Computed values

compound; case; method; remark; result
monoclinic hafnia; zirconium–indium complex (Zr(Hf)–In(Hf)), charge +1, spin 1, about C1 symmetry, nucleus: O with 1 Zr at 2.15 Å, 1 In at 2.20 Å and 1 Hf at 2.28 Å, with the most spin; r2SCAN on HSE06 geometries; in a test radical the isotropic part was over 25% off the all-electron value; "a_iso(¹⁷O) -41.3 MHz; A_dip(¹⁷O) (A∥ = A_iso + 2A_dip) -50.8 MHz"
α-aluminum oxide; zirconium–zinc complex (Zr(Al)–Zn(Al)), charge -1, spin 1/2, about C1 symmetry, nucleus: O with 3 Al at 1.81 to 1.94 Å and 1 Zr at 2.10 Å, 2.1 Å from the atom with the most spin; HSE06; -; "a_iso(¹⁷O) 0.87 MHz; A_dip(¹⁷O) (A∥ = A_iso + 2A_dip) -5.58 MHz; ¹⁷O NQCC 2.26 MHz; η_Q 0.36; spin-up minus spin-down electron count in the atom's Voronoi cell 0.063 electrons; N_p↑ − N_p↓ in the atom's PAW sphere 0.013 electrons"